Simulation summary

Crystal, Symmetry, Functional, Remark, ΔE_mix vs. Pm-3m BaTe and Pm-3m BaSe [meV per atom]
Ba4Te3Se, Im-3m, MS2, doubtful: it includes the strain energy of another functional's geometry, 23.40
Ba4TeSe3, Im-3m, MS2, doubtful: it includes the strain energy of another functional's geometry, 26.90